First-principles data

In₄TaHf (space group #123), biaxial ε∥ = +2%, (001) plane by DFT-r2SCAN → out-of-plane strain normal to (001) -1.071 %
magnesium selenate (space group #82), biaxial ε∥ = +1.5%, (001) plane by DFT-r2SCAN → out-of-plane strain normal to (001) -1.760 %
Bi₄Sr₃BaCs₄ (space group #121), biaxial ε∥ = -0.8%, (001) plane by DFT-HSE06 → out-of-plane strain normal to (001) 0.707 %
AlB₂P₂As (space group #119), biaxial ε∥ = +2%, (001) plane by DFT-r2SCAN → out-of-plane strain normal to (001) -1.114 %